First-principles data

| Compound | Space group | Case | Method | Remark | Result |
|---|---|---|---|---|---|
| HfTa4C5 | I4/mmm | (110) surface, 8.9 Å film | GAM | - | density of states within about 0.2 eV of the Fermi level 0.265 states/eV per atom |
| Au2Ga5 | C2/c | (001) surface plane, thickness t = 12.3 Å | hybrid DFT (HSE06) | - | density of states within about 0.2 eV of the Fermi level 0.265 states/eV per atom |
| Sc2MnRh3 | Cmmm | (100) surface plane, thickness t = 6.5 Å | r2SCAN+rVV10 | - | density of states within about 0.2 eV of the Fermi level 0.497 states/eV per atom; spin polarisation near the Fermi level -10.50 %; largest spin moment on one atom 4.362 μB |
| BaPdZn2 | R3m | (11-20) surface plane, thickness t = 4.4 Å | DFT (r2SCAN) | - | density of states within about 0.2 eV of the Fermi level 0.602 states/eV per atom |
| Sr3CaZn2 | P4mm | (110) surface, 8.1 Å film | SOGGA | doubtful | density of states within about 0.2 eV of the Fermi level 0.947 states/eV per atom |
| WFe2Ni | I-4m2 | (100) surface plane, thickness t = 3.6 Å | DFT-PBEsol | - | density of states within about 0.2 eV of the Fermi level 1.565 states/eV per atom; spin polarisation near the Fermi level -24.45 %; largest spin moment on one atom 2.340 μB |
| Mg2TiAu3 | P4/mmm | (110) surface plane, thickness t = 4.5 Å | hybrid DFT (HSE06) | - | density of states within about 0.2 eV of the Fermi level 0.351 states/eV per atom; spin polarisation near the Fermi level -6.76 %; largest spin moment on one atom 1.522 μB |
| Au4Cu4In | I4/m | - | DFT-PBEsol | - | density of states within about 0.2 eV of the Fermi level 0.262 states/eV per atom |
| Zr2PtGe2 | P4/mbm | - | BEEF-vdW | - | density of states within about 0.2 eV of the Fermi level 0.509 states/eV per atom |
| SmNi2Ge2 | I4/mmm | - | hybrid DFT (HSE06) | doubtful: the run may have ended in a false, metastable or unconverged electronic or spin state | density of states within about 0.2 eV of the Fermi level 0.446 states/eV per atom; spin polarisation near the Fermi level 50.09 %; largest spin moment on one atom 5.761 μB |
| PtAl4Si | R-3m | (10-10) surface plane, thickness t = 4.9 Å | DFT (r2SCAN) | - | density of states within about 0.2 eV of the Fermi level 0.191 states/eV per atom |
| Pd6Ga8Al | R-3 | (0001) surface plane, thickness t = 10.3 Å | DFT (r2SCAN) | doubtful | density of states within about 0.2 eV of the Fermi level 0.395 states/eV per atom |
| NbPd2 | I4/mmm | - | DFT (LDA) | - | density of states within about 0.2 eV of the Fermi level 0.742 states/eV per atom; mean Fermi velocity 3.159 10⁵ m/s |
| Zr8Cu | I4/mmm | - | DFT-PBEsol | - | density of states within about 0.2 eV of the Fermi level 1.307 states/eV per atom; shear modulus (Hill average) 21.34 GPa; Young's modulus (Hill average) 59.69 GPa; elastic constant C11 132.8 GPa; elastic constant C12 82.71 GPa; elastic constant C13 87.30 GPa |
| Ca2Pt2GaSn3 | Cm | (010) surface plane, thickness t = 8.7 Å | DFT (r2SCAN) | - | density of states within about 0.2 eV of the Fermi level 0.369 states/eV per atom |
| Zr6AlAs2 | - | (10-10) film, about 13 Å thick (on the ordered crystal's own axes) | DFT (LDA) | - | density of states within about 0.2 eV of the Fermi level 0.999 states/eV per atom |
| Pd2B | Pnnm | (010) surface plane, thickness t = 7.6 Å | DFT (r2SCAN) | doubtful | density of states within about 0.2 eV of the Fermi level 0.294 states/eV per atom |
| FeIr2Pt | - | (100)-oriented film, thickness ~8 Å, Mn replacing the outermost Fe atoms | hybrid DFT (HSE06) | - | density of states within about 0.2 eV of the Fermi level 0.517 states/eV per atom; spin polarisation near the Fermi level -6.60 %; largest spin moment on one atom 4.390 μB |
| ZrAg5 | P4/mmm | (110) surface plane, thickness t = 4.1 Å | DFT (r2SCAN) | doubtful | density of states within about 0.2 eV of the Fermi level 0.805 states/eV per atom |
| Fe5Co3Pd2 | P4/mmm | (110) surface plane, thickness t = 7.7 Å | DFT-PBEsol | - | density of states within about 0.2 eV of the Fermi level 0.806 states/eV per atom; largest spin moment on one atom 3.174 μB |
| MgSc2Hf | R-3m | (10-10) surface, 3.7 Å film | hybrid DFT (HSE06) | doubtful: a label or description may not fit the structure that was computed | density of states within about 0.2 eV of the Fermi level 1.382 states/eV per atom |
| CaAgCuSi2 | I-4m2 | - | hybrid DFT (HSE06) | - | density of states within about 0.2 eV of the Fermi level 0.235 states/eV per atom |
| La2GaTe | Cmcm | (001) surface, 8.7 Å film | mBEEF | - | density of states within about 0.2 eV of the Fermi level 0.805 states/eV per atom |
| BaY2Ag3 | P4/mmm | (110) surface plane, thickness t = 10.5 Å | r2SCAN+rVV10 | - | density of states within about 0.2 eV of the Fermi level 0.821 states/eV per atom |
| Zr3TaTe8 | R-3m | sheet, 2 layers | HSE06+D3(BJ) | doubtful | density of states within about 0.2 eV of the Fermi level 0.327 states/eV per atom |
| LaPd2SbP | P4/nmm | (100) surface plane, thickness t = 6.7 Å | hybrid DFT (HSE06) | doubtful | density of states within about 0.2 eV of the Fermi level 0.313 states/eV per atom |
| Zr2AlSi2 | C2/c | - | rMS-RPBEl | - | density of states within about 0.2 eV of the Fermi level 0.442 states/eV per atom |
| URhIn | P-62m | - | PBEsol+SOC | - | density of states within about 0.2 eV of the Fermi level 1.989 states/eV per atom; largest spin moment on one atom 1.423 μB; largest orbital moment on one atom, in size 1.862 μB |
| Pt7Ga2Sn | I4/mmm | - | mBEEF | - | density of states within about 0.2 eV of the Fermi level 0.338 states/eV per atom |
| Ta2Ge | Pnma | (100) surface, 13.6 Å film | HSEsol | - | density of states within about 0.2 eV of the Fermi level 0.357 states/eV per atom |
| ordered Ga0.4Al0.6 | R-3m | (10-11) surface plane, thickness t = 7.5 Å | MGGAC | doubtful | density of states within about 0.2 eV of the Fermi level 0.294 states/eV per atom |
| Mg3Y3Rh2Zn | P-62m | (10-10) surface plane, thickness t = 19.2 Å | SOGGA | - | density of states within about 0.2 eV of the Fermi level 0.703 states/eV per atom |